BaCdP₂Zn [P3m1] | r2SCAN+rVV10 | net spin moment: 0.00 μB per atom
Co₂O₁₀Sr₇ [Imm2] | r2SCAN meta-GGA (remark: the magnetic order is undecided) | net spin moment: 0.00 μB per atom
Br₃Ti [P6₃/mcm] | r2SCAN+rVV10 (remark: the magnetic order is undecided) | net spin moment: 0.25 μB per atom
LaMgAuSb2 [P3m1] | r2SCAN+rVV10 | net spin moment: 0.00 μB per atom